Calculated properties

| Crystal | Space group | Case | Theory | Remark | Highest zone-center phonon frequency [cm-1] |
|---|---|---|---|---|---|
| ordered In₀.₇₅Ga₀.₂₅As | P-43m | - | revPBE+D3 | doubtful; without LO-TO splitting | 225 |
| Cs₂GeI₆ | Fm-3m | uniaxially strained by -3.6% along [110] | PW91 | without LO-TO splitting | 157 |
| ordered Mg₀.₅Cd₀.₅S | P3m1 | lattice fixed to that of MgCdSe₂ | GGA-PBE | without LO-TO splitting | 243 |
| CaPbSn2O6 | P4/mmm | - | GGA-PBE | without LO-TO splitting | 749 |
| AgO | P42/mmc | - | DFT-LDA | without LO-TO splitting | 506 |
| Ag5CdAl2 | Pmm2 | - | PET-OMAD-S (machine-learned potential) | without LO-TO splitting | 241 |
| TiTaMo2 | Fm-3m | - | EAM (force field) | without LO-TO splitting | 243 |
| lithium gold chloride (LiAuCl₂) | P3m1 | - | PET-OMat-S (machine-learned potential) | without LO-TO splitting | 334 |